Computed values

[G0W0@ωB97X-D3(BJ)//ωB97X-D3(BJ)] gaseous CCl2BrI, name: bromodichloroiodomethane: binding energy of occupied level 1 (counted from the highest, with levels of like energy grouped) = 10.1 eV, binding energy of occupied level 2 (counted from the highest, with levels of like energy grouped) = 11.1 eV, binding energy of occupied level 3 (counted from the highest, with levels of like energy grouped) = 11.6 eV, binding energy of occupied level 4 (counted from the highest, with levels of like energy grouped) = 12.0 eV, binding energy of occupied level 5 (counted from the highest, with levels of like energy grouped) = 12.8 eV, binding energy of occupied level 6 (counted from the highest, with levels of like energy grouped) = 15.4 eV
[G0W0@ωB97X-D3(BJ)//ωB97X-D3(BJ)] gaseous SnF3Br, name: bromotrifluorotin: binding energy of occupied level 1 (counted from the highest, with levels of like energy grouped) = 12.5 eV